Computed values

[rev-vdW-DF2] reaction Zn(iPr-amd)(C2H5)* → Zn(C2H5)* + iPr-amd* on Cu(111), iPr-amd: N,N'-diisopropylacetamidinate: Zn-N distance in the transition state (breaking bond) = 2.48 Å, magnitude of the transition state's imaginary frequency (rigid slab) = 39 cm-1, net Bader charge on the adsorbate in the transition state = -0.19 e, zero-point correction to the forward barrier = 0.02 eV